{"formula": "ScAgGe", "sg": "P-6m2", "xc": "PET-OMAD-S (machine-learned potential)", "remark": "without LO-TO splitting", "highest phonon wavenumber at q = 0 (without LO–TO splitting) [cm^-1]": 249}